First-principles data

| compound | space group | method | result |
|---|---|---|---|
| CoIr₆Ni₅ | Immm | DFT-r2SCAN | on-site magnetic moment m_Co 2.13 μ_B |
| CrLi₂Se₄Ti | P2/m | DFT-r2SCAN | on-site magnetic moment m_Cr 3.05 μ_B; on-site magnetic moment m_Ti 0.81 μ_B |
| Tl3Ce3TiS8 | R-3m | r²SCAN+rVV10 | on-site magnetic moment m_Ti 0.09 μ_B |
| Na₃Pu₂ScSe₆ | C2/m | r²SCAN+rVV10 | on-site magnetic moment m_Sc 0.03 μ_B; on-site magnetic moment m_Pu 4.80 μ_B |